First-principles data

With HSE06 hybrid DFT, we obtain for Li on Zn's site next to N on O's site in wurtzite ZnO [P63mc] (charge -1, spin 1/2, about C3v symmetry, nucleus: Li with 3 O at 1.92 Å and 1 N at 2.32 Å, part of the defect, 2.32 Å from the atom with the most spin) an isotropic ⁷Li hyperfine coupling a of 7.81 MHz, an axial ⁷Li hyperfine coupling b (A∥ = a + 2b) of 3.43 MHz, a quadrupole coupling eQVzz/h of ⁷Li of -0.28 MHz, a field-gradient asymmetry η of 0.00, a net spin on the atom (in its Voronoi cell) of 0.040 electrons and a net s spin on the atom (in its PAW sphere) of 0.001 electrons.